First-principles data

Q: What does DFT-r2SCAN give for InMgTh (No. 189)?
A: The E_f is -0.30 eV per atom.

Task: estimate the DFT-PBEsol result for RuNbTi2 (No. 129).
Answer: volume per atom 15.4 Å^3/atom

Task: estimate the DFT-HSE06 result for SrLiSF (No. 129).
Answer: computed Eg (direct) 4.68 eV, mass per unit volume 3.45 g/cm^3 and energy above the lowest-energy combination of other phases 45 meV/atom

Task: estimate the DFT-r2SCAN result for Ga2Rh3Co3B (No. 189).
Answer: volume per atom 12.1 Å^3/atom

Task: estimate the r²SCAN+rVV10 result for CuRbSb2Se2S2 (No. 63).
Answer: bulk modulus 48 GPa

Task: estimate the r²SCAN+U+rVV10 result for NiAlO6H6 (No. 1).
Answer: E_f -1.45 eV per atom

Experiment gives Mn3(PO4)2 (phase not stated) a formation enthalpy of -3066 kJ/mol (298 K).
Task: estimate the r²SCAN+U result for manganous phosphate (No. 64).
Answer: E_f -2.38 eV per atom

Q: What does DFT-r2SCAN give for GaNd5Sb3 (No. 193) (remark: 4f levels left out)?
A: The computed band gap is 0.00 eV.

Task: estimate the r²SCANh result for ThNH (No. 166).
Answer: volume per atom 15.2 Å^3/atom

Q: What does DFT-r2SCAN give for CaIr2As2 (P3221)?
A: The E_f is -0.67 eV per atom.

Task: estimate the DFT-r2SCAN result for RuRe2B2 (No. 194).
Answer: net spin moment 0.00 μB per atom

Task: estimate the r²SCAN+U result for Ga2LiSbO6 (No. 1).
Answer: E_f -2.00 eV per atom

Task: estimate the DFT-HSE06 result for Rb3AuPb4 (Pmmn).
Answer: computed Eg (direct) 0.77 eV

Task: estimate the DFT-PBE result for TcSr3O6 (No. 14).
Answer: largest local moment 0.54 μB, magnetization 0.08 T, Fermi-level spin polarization magnitude 100 % and energetic preference for ferromagnetism over the lowest-lying alternative ordering 15 meV per magnetic atom

As measured, Ag3SI (Pm-3m) has an optical gap of 1.11 eV (β, 298 K, annealed, photoacoustic spectroscopy).
Task: estimate the r²SCAN+rVV10 result for Ag3SI (Pm-3m).
Answer: computed band gap 1.19 eV

Task: estimate the DFT-HSE06 result for BiNaK2F6 (No. 225).
Answer: computed band gap 6.25 eV